First-principles data

gaseous GeF(OH)2⁻, singlet, anion of: fluorodihydroxogermanium by ωB97X-D3(BJ) => energy of zero-point vibrations 0.767 eV, lowest vibrational frequency in the harmonic approximation 151 1/cm, highest harmonic frequency 3862 1/cm
gaseous CrCl⁻, septet, anion of: chromium monochloride by ωB97X-D3(BJ) (remark: a ground state's spin is unsure) => energy of zero-point vibrations 0.015 eV, vibrational constant ω<sub>e</sub> 241 1/cm
gaseous SeH(OtBu)⁺, doublet, cation of: (tert-butoxo)hydridoselenium by ωB97X-D3(BJ) (remark: the ion is at best metastable) => energy of zero-point vibrations 3.658 eV
gaseous InMe(dmp)⁺, singlet, cation of: (3-dimethylaminopropyl)(methyl)indium by ωB97X-D3(BJ) => energy of zero-point vibrations 5.609 eV